Ge(100)-(2×1):H (one H on each dimer atom) with 6.3 H per nm² replaced by Br, removal of one surface atom as GeBr4(g), 1.28 nm² supercell / HSE06//r²SCAN+rVV10 (remark: not checked against measurements; an upper bound) / ΔE$_{removal}$ at the most favorable site found, with any ligands drawn from the surface: 4.03 eV